DFT results

collision-limit rate theory on ωB97M-V//ωB97X-D3(BJ) gives the exchange reaction Co(CH₂CHCH₂)(CO)₃(g) + Al(CH₃)₂Cl(g) → CoCl(CO)₃(g) + Al(CH₂CHCH₂)(CH₃)₂(g) (remark: not checked against measurements; no saddle was found, and the real rate may be far lower; needs a change of spin, so may be far slower) an upper bound on log10(k_∞/cm³ molecule⁻¹ s⁻¹) on the triplet surface at 100 °C of -17.8, an upper bound on log10(k_∞/cm³ molecule⁻¹ s⁻¹) on the triplet surface at 200 °C of -15.5, an upper bound on log10(k_∞/cm³ molecule⁻¹ s⁻¹) on the triplet surface at 300 °C of -14.0 and an upper bound on log10(k_∞/cm³ molecule⁻¹ s⁻¹) on the triplet surface at 400 °C of -13.0.